Calculated properties

Sc₃Zr₃FeBi₂ [P6̄2m] by r2SCAN+SOC → N(E) within ~0.4 eV of EF 1.110 states/eV per atom